SrMgAgAl2 [Imm2], (010) surface, 4.5 Å film by AM05 -> DOS near E$_F$ (about ±0.2 eV) 0.563 states/eV per atom
Rb$_2$LiAlH$_6$ [Fm$\bar{3}$m], (110) facet, 11.3 Å thick film by hybrid DFT (HSE06) -> separation of the film's two opposite outermost atomic planes 10.83 Å, minimum interatomic distance 1.669 Å
CaPtSn [P$\bar{6}$2m], (10$\bar{1}$0) facet, 12.7 Å thick film by r2SCAN+SOC -> WF 3.06 eV
Bi$_2$SO$_6$ [C2/c], hydrogen replacing oxygen (site 1 of 3), 4.17% H substitution by ωB97X -> calculated HOMO-LUMO gap 6.005 eV, total spin moment m$_s$ of the cell 1 μ_B, maximum site-projected spin moment 0.462 μ_B
HfPd$_2$In [P4/mmm], (110) facet, 9.5 Å thick film by r2SCAN+SOC -> DOS near E$_F$ (about ±0.2 eV) 0.515 states/eV per atom
Ba2Ag3In4Ga [P-4m2], neutral Ba vacancy, 30-atom cell, from the pure elements by optB88-vdW -> energy of formation 3.20 eV
Ta$_2$Ir$_2$AlSb [I$\bar{4}$2d] by HSEsol -> calculated band gap 1.22 eV
Mo2CoNi2Si4 [P-3m1] by PET-OMat-S (machine-learned potential) -> formation energy per atom -0.16 eV/atom
YSeF [P63/mmc], (11-20) surface, 5.9 Å film by DFT (PBEsol) -> E$_{vac}$ − E$_{VBM}$ 5.67 eV
CaFe$_2$BiO$_6$ [R3] by CHGNet 0.3.0 (machine-learned potential) -> elastic constant C$_{44}$ 39.86 GPa, Poisson's ratio (Voigt–Reuss–Hill average) 0.230
BaAu$_6$Si$_8$ [R$\bar{3}$] by DFT (r2SCAN) -> cell length a 9.018 Å, c 12.26 Å
HgPbTe$_2$ [P4/mmm] by DFT (PBEsol) -> Voigt–Reuss–Hill shear modulus 16.22 GPa, VRH Young's modulus 43.64 GPa, mixing energy relative to PbTe and HgTe in the Fm$\bar{3}$m structure 56.59 meV atom⁻¹, Poisson's ratio (Voigt–Reuss–Hill average) 0.345, polycrystalline longitudinal elastic wave velocity v$_l$ 2.753 km/s, speed of sound (shear waves, polycrystal) 1.339 km/s
Cr$_{23}$C$_6$ [Fm$\bar{3}$m], cadmium replacing chromium (4-fold site), 1/23 substitution by DFT (r2SCAN) -> substitution energy 1.77 eV
cubic TiF$_3$, oxygen replacing fluorine, 1/24 substitution by hybrid DFT (HSE06) -> DOS near E$_F$ (about ±0.4 eV) 0.101 states/eV per atom, spin polarization near E$_F$ 100 %, total spin moment m$_s$ of the cell 7 μ_B, maximum site-projected spin moment 0.791 μ_B
ZnV2O4 [I41/amd], Pb substituting for V, 1 in 8 by DFT (PBEsol) (remark: doubtful: the cells may be in different spin or electronic states, so their differences needn't come from the stated change) -> total spin moment m$_s$ of the cell 3.656 μ_B
Zr3In2Al [P4/mmm], Tl substituting for Al, 1 in 4 by DFT (r2SCAN) -> DOS near E$_F$ (about ±0.4 eV) 0.607 states/eV per atom
CdZn$_4$S$_2$Te$_3$ [R3m], (11$\bar{2}$0) facet, 4.2 Å thick film by PBEsol+D3(BJ) -> EA 2.99 eV
VPt$_3$ [P6$_3$/mmc], (0001) facet, 6.7 Å thick film by DFT (PBEsol) -> calculated band gap 0.00 eV
WTiMo₂Te₈ [No. 1], neutral titanium on the molybdenum site (TiMo) (site 1 of 2), 24 atoms per supercell by r2SCAN+rVV10 -> mean outward relaxation of the nearest neighbours around the defect 0.010 Å, largest displacement magnitude among host-lattice atoms 0.116 Å
MgCdHg$_2$Te$_4$ [R3m], aluminum replacing cadmium, 1/4 substitution by MACE-MPA-0 (machine-learned potential) -> substitution energy 0.48 eV
InAlBSb$_3$ [Imm2] by DFT-LDA -> atomic volume 26.2 Å^3/atom
La$_3$YPo$_4$ [Pm$\bar{3}$m] by DFT (r2SCAN) (remark: doubtful: the cell and its end members may not have kept one structure) -> mixing energy relative to LaPo and YPo in the Fm$\bar{3}$m structure 19.90 meV atom⁻¹
SrLaPt2P2 [P-3m1], (11-20) surface, 4.1 Å film by r2SCAN+SOC (remark: doubtful) -> DOS near E$_F$ (about ±0.2 eV) 0.383 states/eV per atom
Fr$_2$PdBr$_6$ [Fm$\bar{3}$m], (111) facet, 12.4 Å thick film by BEEF-vdW -> EA 5.22 eV